formula & case & functional & remark & result \\
\hline
thermal ALD of ZrSi2 on Si-terminated ZrSi2(021) (axes c < a < b) from Zr(N(CH3)2)3Cp, then SiH4 & doses: 10 Pa for 2 s then 100 Pa for 10 s, with 5 s purges & a mean-field microkinetic model on RPBE//rev-vdW-DF2 (worse than guessing on published processes) & this model missed its lab check; the model has no sink for the precursor's carbon, so any that stays limits growth; no growth of ZrSi2; that may be false, as this functional puts deposition too far uphill & net Si gain per ALD cycle at a substrate temperature of 100 °C 0.00 atoms/nm²; net Zr gain per ALD cycle at a substrate temperature of 100 °C 0.00 atoms/nm²; net Si gain per ALD cycle at a substrate temperature of 200 °C 0.00 atoms/nm²; net Zr gain per ALD cycle at a substrate temperature of 200 °C 0.00 atoms/nm²; net Si gain per ALD cycle at a substrate temperature of 300 °C 0.0059 atoms/nm²; net Zr gain per ALD cycle at a substrate temperature of 300 °C 0.00 atoms/nm² \\
three-pulse thermal ALD process for Ti$_{5}$Si$_{3}$ with TiCl$_{4}$ first, Si$_{2}$Cl$_{6}$ second and H$_{2}$ third on Si- and Ti-co-terminated Ti$_{5}$Si$_{3}$(0001) & doses: 10 Pa for 2 s then 100 Pa for 10 s then 100 Pa for 10 s, with 5 s purges & a mean-field microkinetic model on r2SCAN+rVV10//rev-vdW-DF2 (worse than guessing on published processes) & this model missed its lab check; some by-products' volatility is assumed; no growth of Ti5Si3; that may be false, as this functional puts deposition too far uphill & net Si gain per ALD cycle at a substrate temperature of 200 °C 0.0053 atoms/nm²; net Ti gain per ALD cycle at a substrate temperature of 200 °C 0.00 atoms/nm² \\